Calculated properties

| compound | symmetry | system | functional | result |
|---|---|---|---|---|
| MnCo2Ir2ZnGa2 | P4mm | - | MACE-MPA-0 (machine-learned potential) | G_H 88.70 GPa; E_Hill 231.0 GPa; elastic stiffness c11 339.2 GPa; elastic stiffness c12 92.34 GPa; elastic stiffness c13 156.7 GPa; elastic stiffness c33 260.9 GPa |
| TaMoRuNi5 | Pmm2 | - | SevenNet-0 (machine-learned potential) | G_H 51.04 GPa; E_Hill 142.5 GPa; Poisson's ratio from the Hill-averaged bulk and shear moduli 0.396; v_L (polycrystal) 5.175 km s⁻¹; aggregate shear-wave velocity V_S 2.146 km s⁻¹; elastic Debye temperature θ_D 310.9 K |
| CaCoGe | P4/nmm | 6 GPa | PET-OMAD-S (machine-learned potential) | G_H 47.02 GPa; E_Hill 121.1 GPa; elastic stiffness c11 176.1 GPa; elastic stiffness c12 67.96 GPa; elastic stiffness c13 71.65 GPa; elastic stiffness c33 106.6 GPa |
| ordered Bi2Te1.5S1.5 | Cm | - | PET-OMAD-S+D3(BJ) (machine-learned potential) | G_H 14.44 GPa; E_Hill 38.67 GPa; Poisson's ratio from the Hill-averaged bulk and shear moduli 0.339 |
| LaNiRuAl2 | P4/nmm | - | PET-OMat-S (machine-learned potential) | G_H 25.14 GPa; E_Hill 69.14 GPa; elastic stiffness c11 131.5 GPa; elastic stiffness c12 65.32 GPa; elastic stiffness c13 78.94 GPa; elastic stiffness c33 122.0 GPa |
| CrSi2-type TaGe2 | - | - | PET-OMat-S (machine-learned potential) | G_H 90.60 GPa; E_Hill 226.6 GPa; elastic stiffness c11 249.7 GPa; elastic stiffness c12 68.35 GPa; elastic stiffness c13 105.0 GPa; elastic stiffness c33 334.1 GPa |
| RbGaAsH | P63mc | using the RbAlAsH cell parameters | r2SCAN meta-GGA | G_H 24.43 GPa; E_Hill 59.53 GPa; elastic stiffness c11 79.80 GPa; elastic stiffness c12 26.24 GPa; elastic stiffness c13 15.96 GPa |
| ordered Hg0.4Cd0.6Se0.8Te0.2 | Imm2 | - | MACE-MPA-0 (machine-learned potential) | G_H 13.24 GPa; E_Hill 35.58 GPa; Poisson's ratio from the Hill-averaged bulk and shear moduli 0.343; v_L (polycrystal) 3.000 km s⁻¹; aggregate shear-wave velocity V_S 1.465 km s⁻¹; elastic Debye temperature θ_D 154.7 K |